Computed values

C18H16N2O2 (space group No. 2) was studied in hybrid DFT (HSE06), where its calculated band-gap energy equals 2.98 eV.